Calculated properties

- reconstructed, initially bare β-Si3N4(0001) surface with 9.3 HF/nm² adsorbed, cell area 1.50 nm²: r2SCAN+rVV10 (remark: a rebuilt layer, which a real surface needn't reach) number of broken back bonds per cell 13
- reaction 9/13 ZrAl3(s) + Al(CH3)3(g) → 10/13 Al4C3(s) + 9/13 ZrC(s) + 9/2 H2(g): optB88-vdW//rev-vdW-DF2 (remark: this method missed its lab check, putting depositions too far uphill) reaction energy (electronic) -0.24 eV, reaction free energy at 200 °C with each gas at 1 bar -2.43 eV, reaction free energy at 300 °C with each gas at 1 bar -2.71 eV, reaction free energy at 400 °C with each gas at 1 bar -3.01 eV
- w-AlN, Ca_{Al} defect, charge +1, spin 1, about Cs symmetry, nucleus: Ca with 5 N at 2.16 to 2.85 Å, part of the defect, 2.23 Å from the atom with the most spin: HSE06 (remark: the sign means little, as η is near 1) eQV_zz/h for ⁴³Ca -3.85 MHz, asymmetry parameter of the electric-field-gradient (EFG) tensor 0.95
- interstitial hydrogen in amorphous indium tungsten oxide (In:W = 5:1), simulation cell of 165 atoms, sample ID 2: r2SCAN (remark: a learned potential made the glass; the activation energy is too high, to judge by measurements on In-Ga-Zn oxides) minimax barrier for long-range diffusion starting at the lowest-energy site, charge state +1 1.70 eV
- SiHCl2CH3 + HCl → SiHCl3 + CH4 (gas-phase protonolysis): ωB97X-D3(BJ) newly formed Si–Cl bond distance in product 1 2.03 Å, first-product Mayer bond order for the newly created Si–Cl bond 1.22, first product's Hirshfeld charge on silicon 0.35 e, new H–C bond length in the second product 1.10 Å, Mayer bond order between the newly bonded H and C atoms in the second product 1.00
- the reaction Si3H8* → SiH3SiH2SiH2* + H* on Si-terminated PtSi(011) (axes b < a < c) precovered with 5.1 F per nm², 1.58 nm² cell: r2SCAN+rVV10//rev-vdW-DF2 (remark: the same calculation in rev-vdW-DF2 missed its lab check on clean surfaces' barriers) activation energy of the reverse reaction from the separately adsorbed products 0.42 eV
- free-standing wurtzite (P6_3mc) ZnO(11-20) slab with 10 cation layers, Cl substituted for O at 2 Cl per O, 1 O replaced per 29 Å² on each face: r2SCAN+rVV10 (remark: not checked against measurements; the k-mesh can miss a band edge) IP (average of both sides) 6.55 eV, mean electron affinity of the two faces 4.99 eV, theoretical energy gap (counting any surface states) 1.56 eV
- the reaction N2H4* → 2 NH2* on Ir(211) precovered with 1.6 (EtCp) per nm², 1.82 nm² cell: optB88-vdW//rev-vdW-DF2 (remark: not checked against measurements) ΔE_rxn (species adsorbed separately) -2.50 eV
- MgO in Fm-3m, Ge on Mg's site, net spin 1 μB at charge +1 and 0 μB at charge 0: HSE06 (remark: one charge is never the lowest (negative U); such energies were too low in their lab check) vertical optical emission energy, conduction band to defect, charge +1 before capture 1.23 eV, vertical photoionization energy for electron emission from charge state 0 4.37 eV, vertical transition energy for radiative hole capture, initial charge state 0 2.17 eV, vertical optical transition energy for hole ionization at q = +1 5.31 eV
- a shorted capacitor of wurtzite AlN (0001) between Pt(111) electrodes, 8 cation planes thick, fcc Pt strained to fit the film, abrupt single-domain model, with 2/3 N added for each outermost cation at its top interface, at the bottom electrode: LDA on r2SCAN+rVV10 geometries (remark: the same calculation in r2SCAN+rVV10 missed its lab check; an electrode reconstructed; includes any change in the interface's bonding) change in electron Schottky barrier height on polarization reversal (P away from minus toward the electrode) 0.05 eV
- polar orthorhombic (Pca21) HfO2 with Al on 3.12% of the cation sites and P on 3.12% of the cation sites, 0 GPa, Hf30AlPO64 quasirandom supercell, single configuration: r2SCAN+rVV10 (remark: a more distorted form of the stress-free polar phase is lower) O effective coordination number 3.1, average bond length of O 2.078 Å
- Ga vacancy with added H near the interface of Al2O3 on GaN(0001), in the GaN, 0.8 Å away from interface 1 with Al2O3, gallium face (0001): HSE06 (remark: one site in one model; includes a wider rearrangement of the stack; this method missed its lab check) E(+4/+3) − EV, with EV of GaN 0.80 eV, E(+3/+2) − EV, with EV of GaN 1.27 eV, E(+2/-1) − EV, with EV of GaN 1.42 eV